Simulation summary

According to DFT-r2SCAN, VNi4Ru (space group Cmcm) has a real part of the dielectric function at 633 nm of -10 and an imaginary permittivity ε″ at 633 nm of 44.